First-principles data

monoclinic zirconia (space group P2₁/c), La_{Zr}-C_{O}, charge 0, spin 1/2, on the O site with 4 Zr at a mean 2.21 Å, about C1 symmetry, nucleus: Zr with 6 O at 2.03 to 2.22 Å and 1 C at 2.54 Å, 2.54 Å from the atom with the most spin | hybrid DFT (HSE06) | quadrupole coupling eQVzz/h of ⁹¹Zr: -33.0 MHz | field-gradient asymmetry η: 0.78 | net spin on the atom (in its Voronoi cell): 0.061 electrons | net s spin on the atom (in its PAW sphere): 0.010 electrons | net p spin on the atom (in its PAW sphere): 0.007 electrons | net d spin on the atom (in its PAW sphere): 0.025 electrons